| Compound | Space group | Functional | Volume [Å³ per atom] |
|---|---|---|---|
| Zr5Co4Ni | P4/mmm | r²SCAN | 16.5 |
| Dy3Ag4Sn4 | Immm | r²SCAN | 23.0 |
| CuMn3Cr8Se16 | R3m | r²SCAN | 21.2 |
| La6RhIr2Pt | R3 | r²SCAN | 30.4 |
| U2Np3NbN6 | C2/m | r²SCAN | 13.9 |
| ReBrCl6 | C2/c | r2SCAN+rVV10 | 26.5 |
| NaLi2SiF8 | P2/m | r²SCAN | 10.6 |
| K2CeAs2O6 | P-3m1 | r²SCAN | 19.3 |
| CdAsSe2Cl | C2/m | r2SCAN+rVV10 | 25.0 |
| Cu11Mg4O15 | Pm | r²SCAN | 10.0 |
| MoAl6 | Cmcm | r²SCAN | 16.6 |
| SnSb4O12 | I4/mmm | r²SCAN | 12.8 |